Simulation summary

Y2Mn4SnSi3 (space group Amm2, #38)
functional: PBEsol+DMFT
long-time d-shell moment in the paramagnet (maximum over sites): 2.340 μ_B
largest instantaneous d-shell magnetic moment: 2.864 μ_B

MnFe2Ni (space group I4/mmm, #139), biaxially strained by +1% in the (001) plane
functional: PBEsol+DMFT
long-time d-shell moment in the paramagnet (maximum over sites): 1.630 μ_B
largest instantaneous d-shell magnetic moment: 2.574 μ_B
quasiparticle mass enhancement: 2.952

Sr2Ca2Ru4SiGe3 (space group I4mm)
functional: PBEsol+DMFT
long-time d-shell moment in the paramagnet (maximum over sites): 0.061 μ_B
largest instantaneous d-shell magnetic moment: 1.401 μ_B
quasiparticle mass enhancement: 1.076

Mg2CuN2 (space group C2/m, #12)
functional: PBEsol+DMFT
long-time d-shell moment in the paramagnet (maximum over sites): 0.000 μ_B
largest instantaneous d-shell magnetic moment: 0.484 μ_B